First-principles data

Q: What does PBE0-D3(BJ)//ωB97X-D3(BJ) give for the gas-phase dissociation GeMeBr → GeMe + Br (remark: not checked against measurements)?
A: The bond dissociation energy at 0 K is 3.60 eV.

Q: What does B2GP-PLYP-D3(BJ)//ωB97X-D3(BJ) give for O atom loss from gaseous VOBr2 to form VBr2 (remark: not checked against measurements)?
A: The bond dissociation energy at 0 K is 6.20 eV.

Task: estimate the ωB97M-V//ωB97X-D3(BJ) result for the gas-phase dissociation Si2H5Cl → SiH3SiHCl + H (parent molecule: chlorodisilane) (remark: not checked against measurements).
Answer: bond dissociation energy at 0 K 3.77 eV

Q: What does ωB97M-V//ωB97X-D3(BJ) give for the gas-phase dissociation PhCHO → Ph + HCO (parent molecule: benzaldehyde) (remark: not checked against measurements)?
A: The bond dissociation energy at 0 K is 4.22 eV.

Task: estimate the PBE0-D3(BJ)//ωB97X-D3(BJ) result for the gas-phase dissociation SiCl2(OMe) → SiCl2 + OCH3 (remark: not checked against measurements).
Answer: bond dissociation energy at 0 K 3.00 eV

Q: What does ωB97M-V//ωB97X-D3(BJ) give for the gas-phase dissociation SiMe2(OMe) → SiMe2 + OCH3 (remark: not checked against measurements)?
A: The bond dissociation energy at 0 K is 3.59 eV.

Q: What does PBE0-D3(BJ)//ωB97X-D3(BJ) give for As(SiH3) → As + SiH3 (gas phase) (remark: not checked against measurements)?
A: The bond dissociation energy at 0 K is 2.47 eV.

Q: What does CCSD(T)//ωB97X-D3(BJ) give for the gas-phase dissociation InCl2(NMe2) → InCl2 + NMe2 (remark: not checked against measurements)?
A: The bond dissociation energy at 0 K is 2.48 eV.

Q: What does CCSD(T)//ωB97X-D3(BJ) give for the gas-phase dissociation HfCl3(NMe2) → HfCl3 + NMe2 (remark: not checked against measurements)?
A: The bond dissociation energy at 0 K is 4.28 eV.

Task: estimate the CCSD(T)//ωB97X-D3(BJ) result for the gas-phase dissociation V(vinyl)Cl3 → V(vinyl)Cl2 + Cl (remark: not checked against measurements; some of this molecule's thresholds have a large triples correction).
Answer: bond dissociation energy at 0 K 3.37 eV

Task: estimate the PBE0-D3(BJ)//ωB97X-D3(BJ) result for the gas-phase dissociation Se(OMe) → Se + OCH3 (remark: not checked against measurements).
Answer: bond dissociation energy at 0 K 2.32 eV

Q: What does B2GP-PLYP-D3(BJ)//ωB97X-D3(BJ) give for the gas-phase dissociation TiCl3(SMe) → TiCl3 + SMe (remark: not checked against measurements)?
A: The bond dissociation energy at 0 K is 2.95 eV.

Q: What does r2SCAN-D4//ωB97X-D3(BJ) give for the gas-phase dissociation Hf(MeCp)Me(OMe) → HfMe(OMe) + MeCp (remark: not checked against measurements)?
A: The bond dissociation energy at 0 K is 4.64 eV.

Q: What does PBE0-D3(BJ)//ωB97X-D3(BJ) give for the gas-phase dissociation MeCH=NH → HCNH + CH3 (parent molecule: ethanimine) (remark: not checked against measurements)?
A: The bond dissociation energy at 0 K is 3.77 eV.

Q: What does PBE0-D3(BJ)//ωB97X-D3(BJ) give for the gas-phase dissociation Si(tBu)Cl3 → SiCl3 + tBu (remark: not checked against measurements)?
A: The bond dissociation energy at 0 K is 3.43 eV.

Task: estimate the B2GP-PLYP-D3(BJ)//ωB97X-D3(BJ) result for the gas-phase dissociation Mo(NtBu)Br2 → MoBr2 + NtBu (remark: not checked against measurements).
Answer: bond dissociation energy at 0 K 5.32 eV